Computed values

[HSE06 on r²SCAN geometries] amorphous Ga-Zn oxide (Ga:Zn = 1:1), O atom (bonded to 1 Ga and 3 Zn; to 1 Ga and 2 Zn without the defect; 2.70 Å from the defect) at interstitial H (charge -1; as H on metal; nearest metals Zn at 1.6 Å, Zn at 1.8 Å, Ga at 2.9 Å, Zn at 3.2 Å and Zn at 3.3 Å) (remark: such values missed their lab check; a learned potential made the glass; usually not the lowest form at this charge): quadrupole coupling C_Q of ¹⁷O = 2.95 MHz
[LAK on r²SCAN geometries] amorphous In-Ga oxide (In:Ga = 1:5), O atom (bonded to 3 Ga at 1.81 to 1.94 Å) (the lower in coupling of 2 such), defect-free, quenched sample 3 (remark: such values missed their lab check; a learned potential made the glass): quadrupole coupling C_Q of ¹⁷O = 4.00 MHz
[LAK on r²SCAN geometries] a-In–Ga–Zn–O with cation ratio In:Ga:Zn = 1:4:1, O atom (bonded to 2 In and 2 Ga; 2.99 Å from the defect) at an O vacancy holding two H (charge 0; as two H on metals; the missing O was bonded to 1 In, 1 Ga and 2 Zn; nearest metals Zn at 1.9 Å, Zn at 2.0 Å, In at 2.2 Å, Ga at 2.3 Å and Ga at 3.6 Å) (remark: such values missed their lab check; a learned potential made the glass; includes a lasting rearrangement of the glass): quadrupole coupling C_Q of ¹⁷O = -2.68 MHz
[r²SCAN] amorphous GaZnO_x (Ga/Zn = 2/1), O atom (bonded to 3 Ga; to 3 Ga and 1 Zn without the defect; 2.04 Å from the defect) at interstitial H (charge +1; as a hydroxyl; nearest metals Ga at 2.3 Å, Zn at 2.5 Å, Zn at 2.5 Å, Ga at 2.9 Å and Ga at 3.1 Å) (remark: such values missed their lab check; a learned potential made the glass): quadrupole coupling C_Q of ¹⁷O = 4.54 MHz, field-gradient asymmetry η = 0.59
[HSE06 on r²SCAN geometries] amorphous InGaO_x (In/Ga = 2/1), O atom (bonded to 3 In and 1 Ga; 3.50 Å from the defect) at interstitial H (charge -1; as a hydroxyl; nearest metals In at 2.4 Å, Ga at 2.4 Å, In at 2.6 Å, In at 2.6 Å and In at 3.1 Å) (remark: such values missed their lab check; a learned potential made the glass; metals trap two of the electrons, and in HSE06 such forms are almost never as stable as charge +1; includes a lasting rearrangement of the glass): quadrupole coupling C_Q of ¹⁷O = 1.98 MHz